* TiTa2NbMo4 (11-20) in R-3m, #166, 11.3 Å thick film: r2SCAN E_surf 2.66 J/m2
* HfZr2 in P6/mmm, (10-11) surface, 10.0 Å film: HSE12s+SOC vacuum work function 3.92 eV
* La2MnZnN in P4/mmm, #123, neutral Zn on the La site, periodic cell with 30 atoms: PBEsol electronic density of states near the Fermi level (within about 0.4 eV) 0.724 states/eV per atom, net spin magnetisation per cell 0.000 μB, maximum spin magnetic moment on a single atom 2.272 μB
* ordered Hf0.5Zr0.5SnS4, (100) film, film thickness ~12 Å: HSE06 calculated E_g 1.26 eV
* NbW3S3Se5 in P3m1, #156, neutral Nb on the W site (site 3 of 3), 36-atom supercell, referenced to the pure elements: rVV10 formation energy E_f -0.88 eV
* Sc2Ni2Zn in Immm: SevenNet-l3i5 (machine-learned potential) ΔE_f -0.52 eV atom⁻¹
* RuIn3 in P42/mnm, #136: PBEsol ΔE_f -0.15 eV atom⁻¹
* Cs2KZrOF5 in I4mm, #107, neutral interstitial H, 30-atom supercell, referenced to the pure elements: SevenNet-l3i5 (machine-learned potential) formation energy E_f 0.29 eV